DFT results

RbPb(CO3)F (No. 187)
functional: DFT (r2SCAN)
calculated lowest direct bandgap: 4.23 eV

BiInO3 (R3c)
functional: hybrid DFT (HSE06)
calculated lowest direct bandgap: 4.43 eV

In2Se2S (I41md)
functional: DFT (r2SCAN)
calculated lowest direct bandgap: 1.86 eV

Cs2HgS2 (No. 139)
functional: r²SCAN+rVV10
calculated lowest direct bandgap: 2.40 eV

PbPtS (R3)
functional: hybrid DFT (HSE06)
calculated lowest direct bandgap: 0.69 eV
ρ: 11.91 g/cm^3

CuTlSi2As4 (No. 82)
functional: hybrid DFT (HSE06)
calculated lowest direct bandgap: 0.86 eV
ρ: 5.72 g/cm^3

TlBiTe2 (R-3m)
functional: hybrid DFT (HSE06)
calculated lowest direct bandgap: 0.67 eV

polonium dibromide (PoBr2) (No. 14)
functional: hybrid DFT (HSE06)
calculated lowest direct bandgap: 1.40 eV

BaMg2Sb2 (I4/mmm)
functional: hybrid DFT (HSE06)
calculated lowest direct bandgap: 1.20 eV

PbInSeBr (No. 160)
functional: DFT (r2SCAN)
calculated lowest direct bandgap: 0.61 eV

NH3OF4 (No. 1)
functional: hybrid DFT (HSE06)
calculated lowest direct bandgap: 5.46 eV

tetragonal potassium tetrahydroborate
functional: hybrid DFT (HSE06)
calculated lowest direct bandgap: 7.38 eV

bismuth telluride bromide (BiTeBr) (No. 156)
functional: hybrid DFT (HSE06)
calculated lowest direct bandgap: 1.72 eV
experiment: smallest direct gap = 0.5 eV (295 K, absorption edge)

KLaO2 (No. 166)
functional: hybrid DFT (HSE06)
calculated lowest direct bandgap: 5.23 eV

Cs2AgInCl6 double perovskite (Fm-3m)
functional: hybrid DFT (HSE06)
calculated lowest direct bandgap: 2.37 eV

SrBeO2 (Cmce)
functional: DFT (r2SCAN)
calculated lowest direct bandgap: 5.25 eV

NaBrO2 (P21/c)
functional: hybrid DFT (HSE06)
calculated lowest direct bandgap: 3.67 eV

Bi4MgNb2O12 (No. 42)
functional: hybrid DFT (HSE06)
calculated lowest direct bandgap: 4.28 eV

CuZn4P3 (No. 8)
functional: hybrid DFT (HSE06)
calculated lowest direct bandgap: 1.38 eV

KIn4Cl5 (No. 82)
functional: hybrid DFT (HSE06)
calculated lowest direct bandgap: 2.97 eV

PdSiSe (No. 29)
functional: hybrid DFT (HSE06)
calculated lowest direct bandgap: 0.88 eV

SrSnN2 (R-3m)
functional: hybrid DFT (HSE06)
calculated lowest direct bandgap: 2.16 eV

arsenic tritelluride (As2Te3) (No. 186)
functional: rev-vdW-DF2
calculated lowest direct bandgap: 0.13 eV
experiment: As2Te3 (monoclinic, C2/m): band gap = 1.0 eV (0 K)

Rb2TaNbO6 (No. 12)
functional: hybrid DFT (HSE06)
calculated lowest direct bandgap: 4.81 eV